Bi1 Co1 Ga1 O6 (No. 102) by r²SCAN+U+rVV10 → ΔHf -1.2 eV/atom
NaLiCuOF2 (P21/m) by r2SCAN → ΔHf -2.1 eV/atom
Cu1 O3 Sn1 (No. 73) by r²SCAN+U → ΔHf -1.4 eV/atom
C5 Co2 Cu1 Ti5 (No. 123) by r2SCAN → ΔHf -0.7 eV/atom
Co3 In3 Pd2 Ru1 Sc3 (No. 44) by r2SCAN → ΔHf -0.5 eV/atom
H6 Ni1 V2 (No. 8) by r2SCAN → ΔHf -0.2 eV/atom
Ge1 Sc6 (No. 15) by r2SCAN → ΔHf -0.3 eV/atom
Na3TbHfO5 (C2/c) by r2SCAN → ΔHf -2.9 eV/atom
Cr1 O4 Ru1 (No. 13) by r²SCAN+U → ΔHf -1.7 eV/atom
Cu3 Li1 Mn5 O12 (No. 24) by HSE06 → ΔHf -1.4 eV/atom
Al4 N5 Y1 (No. 65) by r2SCAN → ΔHf -1.5 eV/atom
Li1 Mn1 Pb4 S11 Ta5 (No. 160) by r²SCAN+rVV10 → ΔHf -1.1 eV/atom
Ba1 Cu2 S3 Sr1 (No. 15) by r2SCAN → ΔHf -1.5 eV/atom
Fe9 Mg3 O16 (No. 3) by r²SCAN+U → ΔHf -2.0 eV/atom
Ag1 As4 Ge2 Tl1 (No. 82) by r²SCAN+rVV10 → ΔHf 0.0 eV/atom
Nb2 Ta1 (No. 139) by r2SCAN → ΔHf 0.0 eV/atom